{"compound": "CoPtNi2Al4", "space_group": "I4/mmm", "system": "In substituting for Al, 1 in 16", "method": "HSE", "D(E) averaged from about 0.4 eV below to about 0.4 eV above EF [states/eV per atom]": 0.191, "electron spin polarization in an energy window around EF [%]": 16.19, "total spin moment ms of the cell [Bohr magnetons]": 8.438, "max. atomic spin moment ms [Bohr magnetons]": 1.652}